DFT results

Task: estimate the r²SCAN result for Ni7Pt (Fm-3m, no. 225).
Answer: net magnetization 0.70 Bohr magnetons per atom

Task: estimate the r²SCAN+U result for interstitial O in La4Co3FeO12 (P-1, no. 2).
Answer: binding energy of a single interstitial O atom -1.37 eV, ΔV_rel(O_i) 10.9 Å^3, net cell magnetic moment change ΔM for one added O atom 0.00 μB and magnitude of ΔV on incorporation of one O atom 10.95 Å^3